First-principles data

* silanol-terminated SiO2 (α-cristobalite, (101) face) with 4.9 single ≡Si–OH sites per nm², C atom (bonded to 2 H, O and C; one of 5 alike) of intact adsorbed Nb(OEt)5, coverage 0.61 per nm²: r2SCAN ΔSCF on r2SCAN+rVV10 geometries (remark: not checked against measurements) core-level C 1s binding-energy shift (relative to C bonded to 2 H, O and C in gaseous Nb(OEt)5) -0.17 eV, initial-state part of the C 1s shift (relative to C bonded to 2 H, O and C in gaseous Nb(OEt)5) 0.42 eV, final-state (screening) part of the C 1s shift (relative to C bonded to 2 H, O and C in gaseous Nb(OEt)5) -0.59 eV
* Cl elimination from adsorbed cyclo[CH(SiCl3)CHCHCHCH] to adsorbed cyclo[CH(SiCl2)CHCHCHCH] plus adsorbed Cl on the Si-terminated NiSi2(111) surface: r2SCAN+rVV10//rev-vdW-DF2 (remark: not checked against measurements) reaction energy (each species adsorbed separately) -0.81 eV
* gas-phase ion-pair formation e⁻ + MgH(OiPr) → MgH⁻ + OiPr⁺ (rearranged) + e⁻: PBE0-D3(BJ)//ωB97X-D3(BJ) (remark: not checked against measurements) thermochemical threshold energy at 0 K 8.80 eV
* amorphous InGaZnO4 with 6.9 OH per nm², reaction O-AlMe2* + H2O → O-AlMe(OH)* + CH4 (co-reactant's ligand exchange; following O-H* + AlMe3 → O-AlMe2* + CH4; the grafted Al is bonded to one O and one OH of the surface), 1.16 nm² cell: HSE06-D3(BJ)//r2SCAN+rVV10 (remark: not checked against measurements; one patch of a glass that a learned potential made; other bonds change too) reaction energy (from the separated reactants to the separated products) -0.61 eV, reaction energy (from the separated reactants to the adsorbed products, before desorption) -0.79 eV, desorption energy of the gaseous product 0.17 eV
* polar orthorhombic ZrO2 (space group 29) with cation-site Ba at 3.12% and compensating O vacancies on 1.56% of the O sublattice, (001) film at +3% biaxial strain, one quasi-random Zr31BaO63 cell: r2SCAN+rVV10 mean Bader charge of Ba 1.54 e, mean Bader charge of Zr 2.69 e, mean Bader charge of O -1.35 e
* hydroxylated monoclinic HfO2 (001) slab, 7.6 bridging OH per nm², etch step *Hf + *OH + HF(g) + H2O(g) → *Hf-F + H2O(g) + H2O(g) (HF turning OH into H2O, with H2O as the proton's relay), 1.06 nm² cell: transition-state theory on rev-vdW-DF2//r2SCAN+rVV10 (remark: not checked against measurements; a lower path may exist; the barrier may be largely the molecule's release from another site; the products lie above the transition state) log10 of the rate constant of crossing the barrier in s⁻¹ (from the adsorbed state, 25 °C) 11.7
* gaseous SbCl2I, name: dichloroiodoantimony: B2GP-PLYP-D3(BJ)//ωB97X-D3(BJ) (remark: not checked against measurements; probably a little low, as the bonds to iodine come out too short) vertical electron affinity 0.59 eV, anion vertical detachment energy 3.54 eV
* cleavage of the In–Sb bond by HBr in water for the InCl2(H2O)-SbH2 cluster model of InSb, 3 further explicit waters, etchant at 1 mol/L, its parts already together, a path on which the metal first binds the new group: ωB97M-V/SMD//B3LYP-D4 (remark: this method missed its lab check; includes the metal's uptake of water; the metal may hold too few waters) Gibbs energy of the reactant complex relative to the separated reactants (25 °C) 21.5 kJ/mol, Gibbs energy of the first transition state relative to the separated reactants (In-Br forms, 25 °C) 29.1 kJ/mol, Gibbs energy of the first intermediate relative to the separated reactants (with the bond whole and a new group other than water on the metal, 25 °C) -11.1 kJ/mol, Gibbs energy of the second transition state relative to the separated reactants (H transfer, 25 °C) 70.2 kJ/mol, Gibbs energy of the second intermediate relative to the separated reactants (with the bond whole and a new group other than water on the metal, 25 °C) 14.2 kJ/mol, Gibbs energy of the third transition state relative to the separated reactants (In-Sb breaks, 25 °C) 20.3 kJ/mol